Calculated properties

RuCu2Al3 (space group P4/mmm)
functional: DFT-r2SCAN
plasma frequency: 5.56 eV
rms Fermi velocity: 9.66 ×10⁵ m/s
resistivity times mean free path: 15.9 ×10⁻¹⁶ Ω m²
lowest plasma frequency: 4.30 eV
highest plasma frequency: 6.09 eV
resistivity times mean free path along best axis: 13.6 ×10⁻¹⁶ Ω m²

RbCuAm2S4 (space group Cmcm)
functional: DFT-r2SCAN
plasma frequency: 1.34 eV
rms Fermi velocity: 1.69 ×10⁵ m/s
resistivity times mean free path: 50.4 ×10⁻¹⁶ Ω m²
lowest plasma frequency: 0.88 eV
highest plasma frequency: 1.71 eV
resistivity times mean free path along best axis: 33.9 ×10⁻¹⁶ Ω m²

Am2Bi (space group I4/mmm, #139)
functional: r2SCAN+rVV10
plasma frequency: 2.18 eV
rms Fermi velocity: 3.26 ×10⁵ m/s
resistivity times mean free path: 38.6 ×10⁻¹⁶ Ω m²
lowest plasma frequency: 1.06 eV
highest plasma frequency: 2.56 eV
resistivity times mean free path along best axis: 29.0 ×10⁻¹⁶ Ω m²

CaNiPdSi2 (space group I-4m2)
functional: DFT-r2SCAN
plasma frequency: 5.22 eV
rms Fermi velocity: 5.64 ×10⁵ m/s
resistivity times mean free path: 10.5 ×10⁻¹⁶ Ω m²
lowest plasma frequency: 5.21 eV
highest plasma frequency: 5.25 eV
resistivity times mean free path along best axis: 9.88 ×10⁻¹⁶ Ω m²

CaZn5 (space group P6/mmm, #191)
functional: DFT-r2SCAN
plasma frequency: 6.19 eV
rms Fermi velocity: 9.06 ×10⁵ m/s
resistivity times mean free path: 12.3 ×10⁻¹⁶ Ω m²
lowest plasma frequency: 5.88 eV
highest plasma frequency: 6.77 eV
resistivity times mean free path along best axis: 11.2 ×10⁻¹⁶ Ω m²

SrCu2In5 (space group Immm)
functional: DFT-r2SCAN
plasma frequency: 4.97 eV
rms Fermi velocity: 8.91 ×10⁵ m/s
resistivity times mean free path: 18.4 ×10⁻¹⁶ Ω m²
lowest plasma frequency: 4.31 eV
highest plasma frequency: 5.85 eV
resistivity times mean free path along best axis: 13.6 ×10⁻¹⁶ Ω m²

TiPd15Sn4 (space group P4/mmm, #123)
functional: DFT-r2SCAN
plasma frequency: 2.10 eV
rms Fermi velocity: 3.52 ×10⁵ m/s
resistivity times mean free path: 41.9 ×10⁻¹⁶ Ω m²
lowest plasma frequency: 1.55 eV
highest plasma frequency: 2.32 eV
resistivity times mean free path along best axis: 34.9 ×10⁻¹⁶ Ω m²

Ba2AgGa (space group P21/m, #11)
functional: DFT-r2SCAN
plasma frequency: 1.22 eV
rms Fermi velocity: 2.58 ×10⁵ m/s
resistivity times mean free path: 95.8 ×10⁻¹⁶ Ω m²
lowest plasma frequency: 0.76 eV
highest plasma frequency: 1.68 eV
resistivity times mean free path along best axis: 55.9 ×10⁻¹⁶ Ω m²

KCd4Sb3 (space group R-3m, #166)
functional: r2SCAN+rVV10
plasma frequency: 0.52 eV
rms Fermi velocity: 3.60 ×10⁵ m/s
resistivity times mean free path: 807 ×10⁻¹⁶ Ω m²
lowest plasma frequency: 0.17 eV
highest plasma frequency: 0.63 eV
resistivity times mean free path along best axis: 586 ×10⁻¹⁶ Ω m²

Rh5Pt6In (space group Cmmm, #65)
functional: DFT-r2SCAN
plasma frequency: 4.74 eV
rms Fermi velocity: 3.20 ×10⁵ m/s
resistivity times mean free path: 8.13 ×10⁻¹⁶ Ω m²
lowest plasma frequency: 4.56 eV
highest plasma frequency: 5.07 eV
resistivity times mean free path along best axis: 7.61 ×10⁻¹⁶ Ω m²

La6YAg5 (space group Cmmm)
functional: DFT-r2SCAN
plasma frequency: 2.30 eV
rms Fermi velocity: 2.81 ×10⁵ m/s
resistivity times mean free path: 28.2 ×10⁻¹⁶ Ω m²
lowest plasma frequency: 2.20 eV
highest plasma frequency: 2.44 eV
resistivity times mean free path along best axis: 25.8 ×10⁻¹⁶ Ω m²

Pd3Zn3Si (space group R-3m)
functional: DFT-r2SCAN
plasma frequency: 5.74 eV
rms Fermi velocity: 7.43 ×10⁵ m/s
resistivity times mean free path: 11.9 ×10⁻¹⁶ Ω m²
lowest plasma frequency: 5.63 eV
highest plasma frequency: 5.96 eV
resistivity times mean free path along best axis: 11.1 ×10⁻¹⁶ Ω m²

TaCo4Pd (space group F-43m, #216)
functional: DFT-r2SCAN
plasma frequency: 3.73 eV
rms Fermi velocity: 2.51 ×10⁵ m/s
resistivity times mean free path: 10.3 ×10⁻¹⁶ Ω m²
spin polarisation of current: 31 %

La2AlSn (space group Amm2)
functional: DFT-r2SCAN
plasma frequency: 2.47 eV
rms Fermi velocity: 3.93 ×10⁵ m/s
resistivity times mean free path: 34.4 ×10⁻¹⁶ Ω m²
lowest plasma frequency: 1.67 eV
highest plasma frequency: 3.47 eV
resistivity times mean free path along best axis: 17.8 ×10⁻¹⁶ Ω m²

MgPdAgGe (space group F-43m)
functional: DFT-r2SCAN
plasma frequency: 6.23 eV
rms Fermi velocity: 9.67 ×10⁵ m/s
resistivity times mean free path: 12.3 ×10⁻¹⁶ Ω m²

K3Ag2SnCl9 (space group P-3m1, #164)
functional: r2SCAN+rVV10
plasma frequency: 0.29 eV
rms Fermi velocity: 2.03 ×10⁵ m/s
lowest plasma frequency: 0.25 eV
highest plasma frequency: 0.31 eV

ordered Cr2Ge0.5Si0.5C (space group P-6m2, #187)
functional: DFT-r2SCAN
plasma frequency: 2.81 eV
rms Fermi velocity: 2.32 ×10⁵ m/s
resistivity times mean free path: 16.9 ×10⁻¹⁶ Ω m²
lowest plasma frequency: 2.23 eV
highest plasma frequency: 3.06 eV
resistivity times mean free path along best axis: 14.9 ×10⁻¹⁶ Ω m²

Ti3VAl2C2 (space group P3m1, #156)
functional: DFT-r2SCAN
plasma frequency: 3.14 eV
rms Fermi velocity: 3.31 ×10⁵ m/s
resistivity times mean free path: 19.9 ×10⁻¹⁶ Ω m²
lowest plasma frequency: 2.05 eV
highest plasma frequency: 3.56 eV
resistivity times mean free path along best axis: 16.4 ×10⁻¹⁶ Ω m²

YZr2Sn (space group Cmcm, #63)
functional: DFT-r2SCAN
plasma frequency: 1.86 eV
rms Fermi velocity: 2.83 ×10⁵ m/s
resistivity times mean free path: 44.4 ×10⁻¹⁶ Ω m²
lowest plasma frequency: 0.87 eV
highest plasma frequency: 2.52 eV
resistivity times mean free path along best axis: 25.8 ×10⁻¹⁶ Ω m²

Ba2MgAl7 (space group P-4m2, #115)
functional: DFT-r2SCAN
plasma frequency: 3.30 eV
rms Fermi velocity: 6.71 ×10⁵ m/s
resistivity times mean free path: 32.1 ×10⁻¹⁶ Ω m²
lowest plasma frequency: 1.45 eV
highest plasma frequency: 3.91 eV
resistivity times mean free path along best axis: 23.3 ×10⁻¹⁶ Ω m²

BaLaMg2Sn2 (space group P-3m1, #164)
functional: DFT-r2SCAN
plasma frequency: 2.70 eV
rms Fermi velocity: 4.16 ×10⁵ m/s
resistivity times mean free path: 29.7 ×10⁻¹⁶ Ω m²
lowest plasma frequency: 1.25 eV
highest plasma frequency: 3.19 eV
resistivity times mean free path along best axis: 22.1 ×10⁻¹⁶ Ω m²

Ag4AuZn (space group Amm2, #38)
functional: DFT-r2SCAN
plasma frequency: 7.67 eV
rms Fermi velocity: 11.7 ×10⁵ m/s
resistivity times mean free path: 10.4 ×10⁻¹⁶ Ω m²
lowest plasma frequency: 7.14 eV
highest plasma frequency: 8.17 eV
resistivity times mean free path along best axis: 9.73 ×10⁻¹⁶ Ω m²

Ni5RhPt6 (space group Immm, #71)
functional: DFT-r2SCAN
plasma frequency: 5.29 eV
rms Fermi velocity: 4.12 ×10⁵ m/s
resistivity times mean free path: 8.41 ×10⁻¹⁶ Ω m²
lowest plasma frequency: 5.08 eV
highest plasma frequency: 5.65 eV
resistivity times mean free path along best axis: 7.53 ×10⁻¹⁶ Ω m²

NiRh5Zn2B2 (space group P4/mbm, #127)
functional: DFT-r2SCAN
plasma frequency: 4.15 eV
rms Fermi velocity: 4.69 ×10⁵ m/s
resistivity times mean free path: 14.8 ×10⁻¹⁶ Ω m²
lowest plasma frequency: 2.54 eV
highest plasma frequency: 6.22 eV
resistivity times mean free path along best axis: 7.02 ×10⁻¹⁶ Ω m²